Simulation summary

Formula & Symmetry & System & Theory & Remark & Change in unrelaxed cleavage energy per B atom with respect to the pristine crystal [eV] & Peak cohesive stress in unrelaxed cleavage, approximated by the stress at r2SCAN's peak-stress opening [GPa] & Relative change in cohesive strength vs. the pure crystal (estimated at the r2SCAN peak-stress separation) [%] \\
\hline
Cu & Fm-3m & cleavage through a sheet of interstitial B in the (111) plane, 4.52 B per nm² or 1 per 4 primitive cells of the plane, neutral cell, cut between atomic planes 2.06 Å apart & PBEsol on rescaled r2SCAN geometries & not checked against measurements & 0.68 & 26.1 & 10.1 \\
hexagonal Ru & P6$_3$/mmc & cleavage fracture along a (0001) sheet of B_i defects, 3.95 B per nm² or 1 per 4 primitive cells of the plane, neutral cell, cut between atomic planes 2.13 Å apart & r2SCAN+rVV10 on r2SCAN geometries & not checked against measurements & -0.62 & 40.3 & -4.1 \\